[r²SCAN+rVV10] hydrogen-terminated Si(001)-2×1 surface with an in-plane strain of −3.0%, neutral In atom on Si's site, in-plane supercell area of 2.22 nm² (remark: this method missed its lab check): segregation energy from the ninth atomic layer to the sixth atomic layer (negative if favourable) = -0.01 eV, segregation energy from the ninth atomic layer to the top atomic layer, with that site's H gone to the gas as ½ H2 (negative if favourable) = -0.52 eV